Relaxed structures from a DFT study of hexafluoroacetylacetone (enol) adsorbed on GaN(0001), with OH on three in four of the top Ga atoms and H2O on the rest

They can include metastable forms and reference structures, such as a clean host or a free molecule. Learned potentials proposed many of the starting structures, and made any amorphous part.

A slab (C5F6Ga48H26N48O14), relaxed in r2SCAN+rVV10 with the first 57 atoms held:
147
Lattice="11.0056 0 0 -5.5028 9.5311 0 0 0 33" pbc="T T F"
H 1.828 0.011 5
H -0.904 1.588 5.001
H 1.827 3.166 5.001
H 7.331 3.188 5
H 4.599 4.765 5.001
H 7.33 6.343 5
H 1.828 6.365 5.001
H -0.904 7.942 5.001
H 1.827 9.52 5.001
N 7.339 0.003 6.021
N 4.586 1.588 5.954
N 10.085 1.588 6.021
N 1.836 3.18 6.021
N 7.339 3.174 6.02
N -0.917 4.766 5.954
N 4.582 4.765 6.021
N -3.667 6.357 6.02
N 1.836 6.351 6.021
N -0.921 7.942 6.021
N 4.586 7.942 5.954
N -3.667 9.528 6.02
Ga 3.708 0.068 6.604
Ga 0.917 1.588 6.64
Ga 6.341 1.589 6.604
Ga 3.708 3.109 6.604
Ga -1.795 3.245 6.604
Ga 0.839 4.766 6.604
Ga 6.42 4.765 6.64
Ga -1.795 6.286 6.604
Ga 3.708 6.422 6.604
Ga 0.917 7.942 6.64
Ga 6.342 7.943 6.604
Ga 3.708 9.463 6.603
N 3.668 0 8.56
N 9.171 0 8.56
N 0.917 1.589 8.56
N 6.42 1.589 8.56
N -1.834 3.177 8.56
N 3.668 3.177 8.56
N 0.917 4.766 8.56
N 6.42 4.766 8.56
N -1.834 6.354 8.56
N 3.668 6.354 8.56
N -4.586 7.943 8.56
N 0.917 7.943 8.56
Ga 1.834 0 9.198
Ga 7.337 0 9.198
Ga -0.917 1.589 9.198
Ga 4.586 1.589 9.198
Ga 1.834 3.177 9.198
Ga 7.337 3.177 9.198
Ga -0.917 4.766 9.198
Ga 4.586 4.766 9.198
Ga -3.668 6.354 9.198
Ga 1.834 6.354 9.198
Ga -0.917 7.943 9.198
Ga 4.586 7.943 9.198
N -0.915 1.604 11.133
N 4.588 1.591 11.148
N 1.836 3.174 11.141
N 7.332 3.164 11.14
N 4.585 4.773 11.136
N -3.657 6.345 11.137
N 1.827 6.356 11.142
N 4.587 7.954 11.135
N -3.669 9.528 11.13
N 1.827 9.524 11.147
N -0.92 4.775 11.152
N -0.913 7.941 11.15
Ga 3.665 0 11.789
Ga 9.17 0.02 11.771
Ga 0.916 1.579 11.779
Ga 6.418 1.579 11.815
Ga 3.673 3.181 11.779
Ga 9.165 3.186 11.796
Ga 0.915 4.763 11.788
Ga 6.426 4.758 11.775
Ga -1.832 6.362 11.822
Ga 3.664 6.369 11.764
Ga -4.577 7.932 11.769
Ga 0.915 7.939 11.819
N 3.655 0.004 13.719
N 9.183 0.036 13.704
N 0.922 1.573 13.708
N 3.674 3.203 13.739
N 9.153 3.195 13.737
N 0.921 4.749 13.739
N 6.417 4.747 13.698
N 3.674 6.389 13.708
N 6.429 7.92 13.701
N 6.411 1.559 13.776
N -1.838 6.366 13.795
N 0.92 7.921 13.771
Ga 1.833 3.155 14.306
Ga 4.601 4.795 14.282
Ga 4.602 7.978 14.268
Ga -0.912 1.617 14.373
Ga 4.566 1.584 14.379
Ga 7.325 3.164 14.397
Ga -0.921 4.766 14.381
Ga 1.848 6.336 14.389
Ga 7.312 6.337 14.395
Ga -0.922 7.971 14.421
Ga -3.672 9.514 14.367
Ga 1.86 9.508 14.402
O 4.291 1.719 16.202
O -0.556 1.868 16.151
O 1.979 2.852 16.218
O 7.326 3.322 16.218
O -0.717 4.788 16.228
O 4.571 5.068 16.198
O 2.203 6.098 16.186
O 7.002 6.199 16.21
O 4.677 8.22 16.186
O -0.907 8.403 16.198
O -3.974 9.391 16.182
O 2.32 9.402 16.18
H 2.861 2.342 16.38
H 3.686 5.531 16.402
H 5.364 5.641 16.418
H 3.844 8.73 16.427
H 5.534 8.735 16.386
H 1.203 2.298 16.491
H 7.295 5.304 16.474
H 4.357 0.821 16.574
H 6.543 2.91 16.608
H -0.718 3.873 16.563
H 1.497 5.622 16.641
H -3.311 8.834 16.612
H 9.717 1.851 16.782
H 1.607 9.101 16.754
H -0.983 7.703 16.862
H -1.106 5.505 17.341
O -1.313 6.247 18.088
O -1.436 3.283 18.403
F -2.744 8.393 18.625
F 7.942 1.274 18.857
F 6.277 2.661 18.882
C 8.491 3.594 18.878
C -2.35 6.064 18.852
C 8.009 4.911 19.177
C 7.537 2.453 19.319
C -2.803 7.37 19.496
H 7.104 4.997 19.762
F -4.051 7.307 19.966
F -1.988 7.675 20.517
F 7.485 2.385 20.661

A slab (C5F6Ga48H26N48O14), relaxed in r2SCAN+rVV10 with the first 57 atoms held:
147
Lattice="11.0056 0 0 -5.5028 9.5311 0 0 0 33" pbc="T T F"
H 1.828 0.011 5
H -0.904 1.588 5.001
H 1.827 3.166 5.001
H 7.331 3.188 5
H 4.599 4.765 5.001
H 7.33 6.343 5
H 1.828 6.365 5.001
H -0.904 7.942 5.001
H 1.827 9.52 5.001
N 7.339 0.003 6.021
N 4.586 1.588 5.954
N 10.085 1.588 6.021
N 1.836 3.18 6.021
N 7.339 3.174 6.02
N -0.917 4.766 5.954
N 4.582 4.765 6.021
N -3.667 6.357 6.02
N 1.836 6.351 6.021
N -0.921 7.942 6.021
N 4.586 7.942 5.954
N -3.667 9.528 6.02
Ga 3.708 0.068 6.604
Ga 0.917 1.588 6.64
Ga 6.341 1.589 6.604
Ga 3.708 3.109 6.604
Ga -1.795 3.245 6.604
Ga 0.839 4.766 6.604
Ga 6.42 4.765 6.64
Ga -1.795 6.286 6.604
Ga 3.708 6.422 6.604
Ga 0.917 7.942 6.64
Ga 6.342 7.943 6.604
Ga 3.708 9.463 6.603
N 3.668 0 8.56
N 9.171 0 8.56
N 0.917 1.589 8.56
N 6.42 1.589 8.56
N -1.834 3.177 8.56
N 3.668 3.177 8.56
N 0.917 4.766 8.56
N 6.42 4.766 8.56
N -1.834 6.354 8.56
N 3.668 6.354 8.56
N -4.586 7.943 8.56
N 0.917 7.943 8.56
Ga 1.834 0 9.198
Ga 7.337 0 9.198
Ga -0.917 1.589 9.198
Ga 4.586 1.589 9.198
Ga 1.834 3.177 9.198
Ga 7.337 3.177 9.198
Ga -0.917 4.766 9.198
Ga 4.586 4.766 9.198
Ga -3.668 6.354 9.198
Ga 1.834 6.354 9.198
Ga -0.917 7.943 9.198
Ga 4.586 7.943 9.198
N 7.328 0.001 11.149
N -0.911 1.598 11.128
N 1.834 3.176 11.14
N 7.332 3.161 11.143
N -0.918 4.772 11.138
N 4.587 4.768 11.14
N 7.332 6.341 11.132
N 1.833 6.355 11.139
N 4.584 7.955 11.133
N -3.658 9.527 11.136
N 4.587 1.587 11.162
N -0.914 7.943 11.154
Ga 9.169 0.02 11.776
Ga 0.918 1.579 11.776
Ga 6.416 1.582 11.836
Ga -1.834 3.183 11.782
Ga 3.669 3.18 11.786
Ga 6.424 4.749 11.787
Ga 0.913 4.766 11.785
Ga -1.846 6.351 11.787
Ga 3.67 6.367 11.769
Ga -4.583 7.937 11.767
Ga 0.925 7.938 11.803
Ga -1.833 9.53 11.811
N 9.18 0.039 13.708
N 0.932 1.569 13.7
N -1.832 3.191 13.708
N 3.663 3.199 13.742
N 6.418 4.732 13.72
N 0.913 4.76 13.732
N -1.862 6.349 13.734
N 3.682 6.386 13.712
N 6.423 7.93 13.692
N 6.41 1.568 13.811
N 0.93 7.919 13.753
N -1.83 9.519 13.785
Ga 1.818 3.165 14.301
Ga 4.593 4.786 14.304
Ga -0.911 7.918 14.321
Ga 4.601 7.98 14.283
Ga -0.897 1.621 14.371
Ga 4.565 1.603 14.433
Ga 7.361 3.168 14.416
Ga -0.927 4.754 14.373
Ga 1.859 6.329 14.394
Ga 7.31 6.337 14.373
Ga -3.682 9.511 14.384
Ga 1.863 9.508 14.413
O 6.842 6.297 16.144
O -0.651 1.847 16.169
O 4.191 1.865 16.208
O 1.823 2.965 16.218
O 7.76 3.222 16.197
O -0.742 5.083 16.183
O 4.673 5.052 16.201
O 2.204 6.127 16.189
O -0.719 7.616 16.198
O 4.643 8.249 16.195
O 2.213 9.296 16.206
O -4.026 9.456 16.182
H 2.678 2.462 16.434
H 5.542 5.609 16.37
H -0.786 6.599 16.366
H 5.496 8.749 16.414
H 3.813 8.771 16.42
H 1.005 2.447 16.469
H 3.839 5.529 16.465
H 9.542 2.218 16.55
H 1.509 5.626 16.635
H 1.651 8.631 16.622
H -1.439 4.682 16.721
H 4.282 1.125 16.835
H 7.014 3.115 16.796
H -3.486 6.207 16.84
H -3.288 9.201 16.753
H -1.197 8.113 16.945
O -1.701 9.212 17.876
O -2.357 6.462 18.136
F 2.496 1.883 18.96
C -2.179 9.21 19.051
F 6.36 5.364 19.23
C -2.82 6.857 19.215
C 3.305 1.078 19.682
F 4.532 1.618 19.655
C -2.717 8.152 19.764
C 7.383 5.794 19.996
F 8.155 4.735 20.269
H -3.124 8.343 20.744
F 2.872 1.095 20.945
F 6.869 6.239 21.149

A slab (C5F6Ga48H26N48O14), relaxed in r2SCAN+rVV10 with the first 57 atoms held:
147
Lattice="11.0056 0 0 -5.5028 9.5311 0 0 0 33" pbc="T T F"
H 1.828 0.011 5
H -0.904 1.588 5.001
H 1.827 3.166 5.001
H 7.331 3.188 5
H 4.599 4.765 5.001
H 7.33 6.343 5
H 1.828 6.365 5.001
H -0.904 7.942 5.001
H 1.827 9.52 5.001
N 7.339 0.003 6.021
N 4.586 1.588 5.954
N 10.085 1.588 6.021
N 1.836 3.18 6.021
N 7.339 3.174 6.02
N -0.917 4.766 5.954
N 4.582 4.765 6.021
N -3.667 6.357 6.02
N 1.836 6.351 6.021
N -0.921 7.942 6.021
N 4.586 7.942 5.954
N -3.667 9.528 6.02
Ga 3.708 0.068 6.604
Ga 0.917 1.588 6.64
Ga 6.341 1.589 6.604
Ga 3.708 3.109 6.604
Ga -1.795 3.245 6.604
Ga 0.839 4.766 6.604
Ga 6.42 4.765 6.64
Ga -1.795 6.286 6.604
Ga 3.708 6.422 6.604
Ga 0.917 7.942 6.64
Ga 6.342 7.943 6.604
Ga 3.708 9.463 6.603
N 3.668 0 8.56
N 9.171 0 8.56
N 0.917 1.589 8.56
N 6.42 1.589 8.56
N -1.834 3.177 8.56
N 3.668 3.177 8.56
N 0.917 4.766 8.56
N 6.42 4.766 8.56
N -1.834 6.354 8.56
N 3.668 6.354 8.56
N -4.586 7.943 8.56
N 0.917 7.943 8.56
Ga 1.834 0 9.198
Ga 7.337 0 9.198
Ga -0.917 1.589 9.198
Ga 4.586 1.589 9.198
Ga 1.834 3.177 9.198
Ga 7.337 3.177 9.198
Ga -0.917 4.766 9.198
Ga 4.586 4.766 9.198
Ga -3.668 6.354 9.198
Ga 1.834 6.354 9.198
Ga -0.917 7.943 9.198
Ga 4.586 7.943 9.198
N -0.915 1.604 11.134
N 4.588 1.591 11.149
N 1.836 3.173 11.141
N 7.335 3.164 11.143
N -0.918 4.773 11.145
N 4.584 4.771 11.14
N 7.342 6.342 11.133
N 1.827 6.356 11.143
N -0.914 7.94 11.146
N 4.586 7.955 11.137
N -3.668 9.526 11.131
N 1.826 9.524 11.149
Ga 9.17 0.021 11.773
Ga 0.917 1.578 11.777
Ga 6.419 1.579 11.815
Ga -1.835 3.191 11.799
Ga 3.672 3.178 11.781
Ga 0.914 4.763 11.789
Ga 6.425 4.755 11.778
Ga -1.836 6.357 11.81
Ga 3.663 6.369 11.766
Ga -4.578 7.93 11.769
Ga 0.912 7.937 11.819
Ga -1.835 9.529 11.788
N 3.66 0.001 13.721
N 9.184 0.04 13.709
N 0.926 1.571 13.708
N -1.84 3.203 13.741
N 3.675 3.196 13.746
N 0.923 4.75 13.735
N 6.416 4.739 13.706
N 3.674 6.389 13.713
N 6.428 7.918 13.702
N 6.413 1.56 13.779
N -1.851 6.358 13.759
N 0.912 7.921 13.774
Ga 1.83 3.159 14.301
Ga 4.597 4.792 14.284
Ga 4.602 7.981 14.269
Ga -0.904 1.625 14.37
Ga 4.568 1.578 14.383
Ga 7.339 3.161 14.39
Ga -0.918 4.78 14.414
Ga 1.845 6.335 14.39
Ga 7.317 6.335 14.39
Ga -0.939 7.949 14.407
Ga -3.669 9.513 14.362
Ga 1.859 9.505 14.4
O 4.29 1.68 16.21
O -0.571 1.86 16.159
O 1.941 2.855 16.221
O 7.393 3.257 16.224
O -0.736 5.081 16.212
O 4.554 5.053 16.205
O 2.184 6.109 16.191
O 6.972 6.162 16.205
O -1.053 8.214 16.219
O 4.699 8.23 16.19
O -3.939 9.383 16.182
O 2.287 9.378 16.186
H 2.793 2.325 16.397
H 7.319 5.283 16.448
H 3.672 5.517 16.411
H 5.356 5.623 16.415
H 3.874 8.74 16.439
H 5.561 8.738 16.387
H 1.138 2.328 16.481
H 4.34 0.788 16.59
H 6.619 2.816 16.599
H 1.423 5.681 16.611
H -3.256 8.816 16.57
H 9.646 1.926 16.711
H -0.818 4.266 16.723
H -1.046 7.375 16.698
H 1.598 8.965 16.719
F 8.723 1.255 18.654
F 6.628 1.827 18.69
O -1.56 3.799 18.721
H -1.607 5.436 18.687
F -4.014 8.118 18.709
O -2.148 6.274 18.828
C 8.255 3.565 18.963
F 5.415 6.651 18.975
C 7.255 4.561 19.136
C -3.367 5.869 19.059
C 7.845 2.097 19.192
H 6.225 4.299 19.321
C 6.657 6.995 19.338
F 7.795 1.86 20.515
F 6.641 7.252 20.659

A slab (C5F6Ga48H26N48O14), relaxed in r2SCAN+rVV10 with the first 57 atoms held:
147
Lattice="11.0056 0 0 -5.5028 9.5311 0 0 0 33" pbc="T T F"
H 1.828 0.011 5
H -0.904 1.588 5.001
H 1.827 3.166 5.001
H 7.331 3.188 5
H 4.599 4.765 5.001
H 7.33 6.343 5
H 1.828 6.365 5.001
H -0.904 7.942 5.001
H 1.827 9.52 5.001
N 7.339 0.003 6.021
N 4.586 1.588 5.954
N 10.085 1.588 6.021
N 1.836 3.18 6.021
N 7.339 3.174 6.02
N -0.917 4.766 5.954
N 4.582 4.765 6.021
N -3.667 6.357 6.02
N 1.836 6.351 6.021
N -0.921 7.942 6.021
N 4.586 7.942 5.954
N -3.667 9.528 6.02
Ga 3.708 0.068 6.604
Ga 0.917 1.588 6.64
Ga 6.341 1.589 6.604
Ga 3.708 3.109 6.604
Ga -1.795 3.245 6.604
Ga 0.839 4.766 6.604
Ga 6.42 4.765 6.64
Ga -1.795 6.286 6.604
Ga 3.708 6.422 6.604
Ga 0.917 7.942 6.64
Ga 6.342 7.943 6.604
Ga 3.708 9.463 6.603
N 3.668 0 8.56
N 9.171 0 8.56
N 0.917 1.589 8.56
N 6.42 1.589 8.56
N -1.834 3.177 8.56
N 3.668 3.177 8.56
N 0.917 4.766 8.56
N 6.42 4.766 8.56
N -1.834 6.354 8.56
N 3.668 6.354 8.56
N -4.586 7.943 8.56
N 0.917 7.943 8.56
Ga 1.834 0 9.198
Ga 7.337 0 9.198
Ga -0.917 1.589 9.198
Ga 4.586 1.589 9.198
Ga 1.834 3.177 9.198
Ga 7.337 3.177 9.198
Ga -0.917 4.766 9.198
Ga 4.586 4.766 9.198
Ga -3.668 6.354 9.198
Ga 1.834 6.354 9.198
Ga -0.917 7.943 9.198
Ga 4.586 7.943 9.198
N -0.913 1.601 11.132
N 1.835 3.174 11.142
N 7.336 3.163 11.145
N -0.917 4.771 11.141
N 4.585 4.769 11.141
N 7.337 6.34 11.13
N 1.827 6.357 11.143
N -0.913 7.941 11.146
N 4.586 7.954 11.135
N -3.664 9.526 11.133
N 4.591 1.591 11.153
N 1.824 9.527 11.151
Ga 9.169 0.02 11.77
Ga 0.918 1.577 11.777
Ga 6.419 1.582 11.827
Ga -1.833 3.188 11.795
Ga 3.67 3.177 11.783
Ga 0.912 4.765 11.789
Ga 6.426 4.753 11.783
Ga -1.84 6.355 11.798
Ga 3.663 6.368 11.764
Ga -4.578 7.931 11.766
Ga 0.913 7.939 11.82
Ga -1.832 9.53 11.792
N 3.666 0.002 13.73
N 9.183 0.036 13.702
N 0.929 1.571 13.709
N -1.832 3.196 13.732
N 3.668 3.195 13.745
N 6.418 4.736 13.715
N 0.917 4.757 13.738
N -1.858 6.354 13.736
N 3.673 6.388 13.709
N 6.427 7.919 13.698
N 6.415 1.569 13.803
N 0.913 7.925 13.777
Ga 1.824 3.165 14.303
Ga 4.594 4.788 14.279
Ga 4.602 7.978 14.262
Ga -0.901 1.618 14.367
Ga 4.564 1.581 14.4
Ga 7.353 3.167 14.404
Ga -0.924 4.779 14.4
Ga 1.846 6.338 14.394
Ga 7.318 6.338 14.388
Ga -0.944 7.941 14.394
Ga -3.669 9.513 14.361
Ga 1.864 9.506 14.405
O -0.608 1.779 16.173
O 4.249 1.762 16.212
O 1.901 2.883 16.222
O 7.598 3.324 16.223
O 4.564 5.047 16.192
O -0.758 5.075 16.207
O 2.192 6.109 16.191
O 6.966 6.203 16.206
O -1.096 8.019 16.22
O 4.683 8.212 16.185
O -3.884 9.353 16.184
O 2.307 9.392 16.19
H 2.76 2.361 16.406
H 3.686 5.508 16.411
H 5.363 5.618 16.407
H 3.863 8.741 16.427
H 5.536 8.7 16.409
H 1.095 2.363 16.478
H 7.368 5.364 16.496
H -1.046 7.098 16.531
H -3.179 8.76 16.492
H 9.574 1.992 16.631
H 1.444 5.689 16.638
H 4.318 0.944 16.723
H 6.889 2.918 16.736
H -1.248 4.417 16.712
H 1.635 8.972 16.739
F 0.427 9.412 18.492
F 5.091 6.35 18.72
F 0.292 7.254 18.701
O 3.285 0.11 18.764
H -3.81 9.266 18.794
C -1.733 8.519 18.946
O -4.509 8.556 18.948
F 6.836 5.097 19.031
C -2.494 7.326 19.101
C -3.853 7.438 19.099
C -0.207 8.422 19.129
H -2.02 6.365 19.223
C 6.247 6.25 19.376
F 0.078 8.53 20.439
F 5.97 6.192 20.689

A slab (C5F6Ga48H26N48O14), relaxed in r2SCAN+rVV10 with the first 57 atoms held:
147
Lattice="11.0056 0 0 -5.5028 9.5311 0 0 0 33" pbc="T T F"
H 1.828 0.011 5
H -0.904 1.588 5.001
H 1.827 3.166 5.001
H 7.331 3.188 5
H 4.599 4.765 5.001
H 7.33 6.343 5
H 1.828 6.365 5.001
H -0.904 7.942 5.001
H 1.827 9.52 5.001
N 7.339 0.003 6.021
N 4.586 1.588 5.954
N 10.085 1.588 6.021
N 1.836 3.18 6.021
N 7.339 3.174 6.02
N -0.917 4.766 5.954
N 4.582 4.765 6.021
N -3.667 6.357 6.02
N 1.836 6.351 6.021
N -0.921 7.942 6.021
N 4.586 7.942 5.954
N -3.667 9.528 6.02
Ga 3.708 0.068 6.604
Ga 0.917 1.588 6.64
Ga 6.341 1.589 6.604
Ga 3.708 3.109 6.604
Ga -1.795 3.245 6.604
Ga 0.839 4.766 6.604
Ga 6.42 4.765 6.64
Ga -1.795 6.286 6.604
Ga 3.708 6.422 6.604
Ga 0.917 7.942 6.64
Ga 6.342 7.943 6.604
Ga 3.708 9.463 6.603
N 3.668 0 8.56
N 9.171 0 8.56
N 0.917 1.589 8.56
N 6.42 1.589 8.56
N -1.834 3.177 8.56
N 3.668 3.177 8.56
N 0.917 4.766 8.56
N 6.42 4.766 8.56
N -1.834 6.354 8.56
N 3.668 6.354 8.56
N -4.586 7.943 8.56
N 0.917 7.943 8.56
Ga 1.834 0 9.198
Ga 7.337 0 9.198
Ga -0.917 1.589 9.198
Ga 4.586 1.589 9.198
Ga 1.834 3.177 9.198
Ga 7.337 3.177 9.198
Ga -0.917 4.766 9.198
Ga 4.586 4.766 9.198
Ga -3.668 6.354 9.198
Ga 1.834 6.354 9.198
Ga -0.917 7.943 9.198
Ga 4.586 7.943 9.198
N -0.916 1.604 11.136
N 4.591 1.591 11.148
N 1.837 3.17 11.138
N -0.917 4.768 11.141
N 4.583 4.772 11.141
N 7.341 6.34 11.141
N 1.83 6.355 11.143
N -0.91 7.946 11.138
N 4.584 7.951 11.139
N -3.669 9.526 11.13
N 1.828 9.53 11.147
N 7.332 3.169 11.152
Ga 3.668 0.001 11.785
Ga 9.17 0.019 11.776
Ga 0.917 1.578 11.78
Ga 6.417 1.579 11.822
Ga -1.836 3.189 11.803
Ga 3.672 3.177 11.785
Ga 0.916 4.759 11.783
Ga 6.413 4.755 11.788
Ga -1.822 6.36 11.79
Ga 3.664 6.364 11.78
Ga -4.581 7.935 11.765
Ga 0.917 7.942 11.809
N 3.662 0 13.711
N 9.185 0.033 13.709
N 0.926 1.567 13.709
N 3.674 3.195 13.735
N 0.922 4.744 13.723
N 6.402 4.75 13.736
N -1.822 6.365 13.733
N 3.67 6.383 13.731
N 6.426 7.918 13.708
N 6.413 1.563 13.793
N -1.844 3.2 13.75
N 0.919 7.931 13.754
Ga 1.833 3.157 14.307
Ga 4.579 4.788 14.347
Ga -3.656 6.341 14.301
Ga 4.596 7.974 14.284
Ga -0.901 1.616 14.377
Ga 4.558 1.581 14.394
Ga 7.332 3.158 14.389
Ga -0.906 4.775 14.408
Ga 1.827 6.341 14.372
Ga -0.92 7.957 14.403
Ga -3.658 9.514 14.367
Ga 1.862 9.502 14.41
O 4.268 1.693 16.209
O -0.598 1.757 16.177
O 1.907 2.861 16.22
O 7.409 3.403 16.223
O 4.2 4.865 16.209
O -0.602 5.054 16.188
O 7.283 6.011 16.15
O 2.034 6.121 16.189
O 4.689 8.213 16.202
O -0.944 8.344 16.188
O -3.932 9.338 16.176
O 2.281 9.394 16.199
H 3.283 5.356 16.342
H 2.76 2.346 16.421
H 7.256 5.03 16.366
H 5.54 8.72 16.415
H 1.098 2.346 16.481
H 3.867 8.728 16.458
H 4.353 0.804 16.593
H 1.239 5.692 16.554
H -3.164 8.958 16.628
H 9.619 2.01 16.671
H 6.768 2.878 16.719
H 1.6 8.946 16.716
H -1.263 4.688 16.782
H -1.009 7.588 16.784
H 4.795 5.123 16.983
H -3.477 6.553 17.023
O -2.945 7.279 18.101
O 5.625 5.667 18.187
F 3.083 0.351 18.794
F 3.201 7.75 18.847
C 5.286 6.595 18.937
F 3.127 5.585 18.958
C -3.599 7.843 19.02
C 3.801 6.66 19.372
C 6.104 7.621 19.446
C -2.793 8.958 19.708
H 5.692 8.278 20.197
F -1.674 8.457 20.246
F 2.038 0.067 20.671
F 3.681 6.742 20.705

A slab (C5F6Ga48H26N48O14), relaxed in r2SCAN+rVV10 with the first 57 atoms held:
147
Lattice="11.0056 0 0 -5.5028 9.5311 0 0 0 33" pbc="T T F"
H 1.828 0.011 5
H -0.904 1.588 5.001
H 1.827 3.166 5.001
H 7.331 3.188 5
H 4.599 4.765 5.001
H 7.33 6.343 5
H 1.828 6.365 5.001
H -0.904 7.942 5.001
H 1.827 9.52 5.001
N 7.339 0.003 6.021
N 4.586 1.588 5.954
N 10.085 1.588 6.021
N 1.836 3.18 6.021
N 7.339 3.174 6.02
N -0.917 4.766 5.954
N 4.582 4.765 6.021
N -3.667 6.357 6.02
N 1.836 6.351 6.021
N -0.921 7.942 6.021
N 4.586 7.942 5.954
N -3.667 9.528 6.02
Ga 3.708 0.068 6.604
Ga 0.917 1.588 6.64
Ga 6.341 1.589 6.604
Ga 3.708 3.109 6.604
Ga -1.795 3.245 6.604
Ga 0.839 4.766 6.604
Ga 6.42 4.765 6.64
Ga -1.795 6.286 6.604
Ga 3.708 6.422 6.604
Ga 0.917 7.942 6.64
Ga 6.342 7.943 6.604
Ga 3.708 9.463 6.603
N 3.668 0 8.56
N 9.171 0 8.56
N 0.917 1.589 8.56
N 6.42 1.589 8.56
N -1.834 3.177 8.56
N 3.668 3.177 8.56
N 0.917 4.766 8.56
N 6.42 4.766 8.56
N -1.834 6.354 8.56
N 3.668 6.354 8.56
N -4.586 7.943 8.56
N 0.917 7.943 8.56
Ga 1.834 0 9.198
Ga 7.337 0 9.198
Ga -0.917 1.589 9.198
Ga 4.586 1.589 9.198
Ga 1.834 3.177 9.198
Ga 7.337 3.177 9.198
Ga -0.917 4.766 9.198
Ga 4.586 4.766 9.198
Ga -3.668 6.354 9.198
Ga 1.834 6.354 9.198
Ga -0.917 7.943 9.198
Ga 4.586 7.943 9.198
N -0.913 1.601 11.133
N 4.584 1.593 11.149
N 1.837 3.175 11.146
N 7.333 3.164 11.144
N -0.915 4.77 11.143
N 4.589 4.77 11.144
N 7.34 6.342 11.133
N 1.827 6.354 11.147
N -0.909 7.943 11.144
N 4.583 7.953 11.134
N -3.67 9.529 11.127
N 1.826 9.524 11.149
Ga 9.17 0.02 11.773
Ga 0.918 1.58 11.782
Ga 6.413 1.577 11.812
Ga -1.835 3.188 11.791
Ga 3.672 3.181 11.789
Ga 0.913 4.762 11.799
Ga 6.429 4.755 11.785
Ga -1.832 6.357 11.793
Ga 3.665 6.367 11.77
Ga -4.581 7.935 11.762
Ga 0.917 7.938 11.824
Ga -1.839 9.529 11.784
N 9.181 0.037 13.708
N 0.926 1.574 13.713
N -1.844 3.197 13.728
N 6.43 4.741 13.726
N -1.839 6.36 13.73
N 3.679 6.384 13.714
N 6.424 7.923 13.688
N -1.851 9.53 13.712
N 6.402 1.561 13.775
N 3.676 3.204 13.758
N 0.917 4.749 13.754
N 0.922 7.923 13.785
Ga 1.831 3.159 14.319
Ga 4.605 4.796 14.302
Ga 4.603 7.978 14.269
Ga -0.906 1.623 14.37
Ga 4.556 1.575 14.385
Ga 7.337 3.156 14.375
Ga -0.932 4.778 14.404
Ga 1.852 6.332 14.405
Ga -3.662 6.35 14.362
Ga -0.939 7.95 14.39
Ga -3.674 9.51 14.37
Ga 1.857 9.511 14.403
O 7.831 0.013 16.183
O 4.197 1.61 16.196
O -0.605 1.9 16.164
O 1.938 2.848 16.233
O 7.376 3.046 16.225
O -0.921 5.107 16.205
O 4.691 5.092 16.209
O 2.254 6.124 16.187
O 6.969 6.337 16.162
O -1.115 8.205 16.191
O 4.693 8.246 16.183
O -3.977 9.399 16.192
H 2.789 2.291 16.393
H 5.534 5.644 16.386
H 5.574 8.742 16.372
H 3.89 8.777 16.44
H 4.235 0.701 16.543
H 1.141 2.323 16.499
H 3.846 5.568 16.463
H 7.119 2.174 16.57
H -3.328 8.791 16.577
H 9.592 1.851 16.686
H -0.871 4.287 16.711
H 1.514 5.775 16.697
H -3.36 5.931 16.721
H -0.963 7.392 16.69
H 1.636 9.425 16.846
H 7.371 3.752 17.372
O 7.413 4.42 18.225
O 6.477 1.506 18.259
F 5.701 6.64 18.848
F -1.103 9.519 18.812
C 5.587 2.059 18.891
C 6.411 4.407 19.044
F 3.215 1.779 19.099
C 5.515 3.418 19.331
C 4.395 1.193 19.38
C 6.242 5.766 19.723
H 4.709 3.672 20.004
F -3.583 6.258 20.108
F 4.455 1.028 20.713
F 5.44 5.72 20.792
